First-principles data

With PBEsol ΔSCF on r2SCAN+rVV10 geometries, we obtain for an N atom (bonded to 3 Si, and to Al of the surface) of intact adsorbed trisilylamine on bare alpha-Al2O3 (0001) (adsorption density 0.73 nm⁻²) (remark: not checked against measurements; at best metastable, as a reacted form is lower) a ΔBE(N 1s) vs. gas-phase SiH3(NSi2H6) (reference N bonded to 3 Si) of -0.76 eV.